{"compound": "Y2In3Al3N8", "space_group": "P-4", "system": "V_Y[0] defect (site 2 of 2), supercell size: 32 atoms", "method": "PBEsol", "net spin magnetic moment per cell [μB]": 3, "maximum local spin moment [μB]": 0.510}